Computed values

Task: estimate the r2SCAN shifted to the HSE06 gap result for Ca4MgS5 (Immm).
Answer: n(0) 2.15, high-frequency relative permittivity 4.63, refractive index at 589 nm 2.23, long-wavelength birefringence 0.003, 589 nm birefringence 0.004 and Abbe number Vd 21

Task: estimate the r2SCAN meta-GGA result for NbCrMnAl (F-43m).
Answer: Nb 4d projected DOS at the Fermi level (states/eV per Nb atom) 0.010, Cr 3d projected DOS at the Fermi level (states/eV per Cr atom) 0.012, Mn 3d projected DOS at the Fermi level (states/eV per Mn atom) 0.067 and Al 3p projected DOS at the Fermi level (states/eV per Al atom) 0.003

Q: What does r2SCAN meta-GGA give for Ti2TaC2 (C2/c)?
A: The DOS at the Fermi level (SOC included) is 0.41 per eV per atom and the cohesive energy with SOC is 7.21 eV per atom.

Q: What does r2SCAN meta-GGA give for La5Ni4 (C2/m)?
A: The reflectance at 450 nm is 55 %, the reflectance at 550 nm is 59 %, the reflectance at 633 nm is 62 % and the reflectance at 650 nm is 62 %.

Q: What does r2SCAN meta-GGA give for Ba3Ga2N4 (Pnna)?
A: The ratio of bulk modulus to shear modulus is 2.51, the vl is 4.45 km/s, the shear wave velocity is 2.27 km/s, the mean acoustic wave velocity is 2.55 km/s, the Debye temperature (ΘD) is 288 K and the minimum lattice thermal conductivity is 0.72 W m-1 K-1.

Task: estimate the r2SCAN meta-GGA result for LaOsRhB2 (F222).
Answer: D(EF) 0.25 per eV per atom

Q: What does r2SCAN meta-GGA give for CaLaAu (P-62m)?
A: The net magnetic moment μ is 0.08 μ_B/atom.

Q: What does r2SCAN meta-GGA give for Mn3IrSi (P2_13)?
A: The average Bader volume of Mn is 12.0 Å^3, the average Bader volume of Ir is 21.3 Å^3 and the average Bader volume of Si is 12.0 Å^3.

Task: estimate the r2SCAN meta-GGA result for NbAs2 (C2/m).
Answer: second-order elastic constant C44 122 GPa, second-order elastic constant C55 93.2 GPa, second-order elastic constant C66 83.9 GPa, second-order elastic constant C15 1.3 GPa, second-order elastic constant C25 13.8 GPa and second-order elastic constant C35 -3.8 GPa

Q: What does r2SCAN+rVV10 give for Rb2NaTlBr4 (P2/m)?
A: The E_f is -1.64 eV per atom.

Task: estimate the r2SCAN meta-GGA result for BaBiF5 (C2/c).
Answer: average Bader charge of Ba 1.75 e, average Bader charge of Bi 2.27 e and average Bader charge of F -0.80 e

Q: What does r2SCAN meta-GGA give for PbCr3S5 (C2/m)?
A: The μ_0M_s is 0.013 T and the spin polarization of the density of states at the Fermi level is 74 %.